crystal	symmetry	system	method	remark	result
LaPdGe2Si	I4mm	-	HISS+SOC	-	D(E) averaged from about 0.4 eV below to about 0.4 eV above EF 0.214 states/eV per atom
Ca2In2S5	-	two-dimensional (2D) nanosheet, 2L, θ = 180°, S atop S	HSE06+D3	-	VBM depth below vacuum 6.25 eV
orthorhombic IrPtSi2	No. 26	superlattice period 1 + 1	vdW-DF3-opt1	doubtful: it includes the strain energy of another functional's geometry	E_f -0.72 eV atom⁻¹
orthorhombic BaSrCu2Ge4	No. 38	superlattice period 1 + 1	v2-sregTM	-	D(E) averaged from about 0.4 eV below to about 0.4 eV above EF 0.397 states/eV per atom
orthorhombic NiRuAl3	No. 65	superlattice period 1 + 1	DFT-HSE06	-	cell volume per atom 13.1 Å³ per atom
orthorhombic YLuGe2	No. 57	superlattice period 2 + 2	DFT-PBEsol	-	calculated Eg 0.00 eV
Pd2CuNiIn4Bi2	P3m1	1 + 1 superlattice	MS2	-	D(E) averaged from about 0.4 eV below to about 0.4 eV above EF 0.429 states/eV per atom
orthorhombic Pt2Pd2Ni2AlGa	No. 47	superlattice period 2 + 2	PBEsol+DMFT	-	calculated Eg 0.00 eV